Calculated properties

## AlIrNiTa (I-4m2, tetragonal)
DFT-r2SCAN results
μ_0M_s: 0.21 T
spin polarization P at the Fermi energy: -59 %